Crystal; Case; Functional; Remark; Result
the aqueous cleavage of the Si-O bond of SiF3-OSiH3 (a cluster model of SiO2) by F⁻; 2 further explicit waters, etchant at 1 mol/L, associative path; ωB97M-V/SMD//B3LYP-D4; this method missed its lab check; "electronic energy ΔE of the first intermediate (an adduct) with the separated reactants as zero -110.2 kJ mol⁻¹; electronic energy of the second transition state (formation of the Si–O bond) with respect to the isolated reactants -93.4 kJ mol⁻¹; electronic energy of the second intermediate (adduct) relative to the isolated reactants -112.9 kJ mol⁻¹; E(TS3) − E(separated reactants) for the step with 2 H transfers -68.1 kJ mol⁻¹; electronic energy of the adduct (third intermediate) referenced to the infinitely separated reactants -91.7 kJ mol⁻¹; TS4 electronic energy relative to infinitely separated reactants (Si-O bond scission) -86.8 kJ mol⁻¹"
Ga–P bond cleavage in Ga(OH)2(H2O)-PH2 (a cluster model of GaP) by HF in aqueous solution; 4 added explicit waters, c(etchant) = 1 mol/L, via initial addition of the new group to the metal; ωB97M-V/SMD//B3LYP-D4; "this method missed its lab check; includes the metal's uptake of water; the metal may hold too few waters"; electronic energy of the first intermediate relative to the separated reactants (with the bond whole and no new group other than water on the metal) -50.2 kJ/mol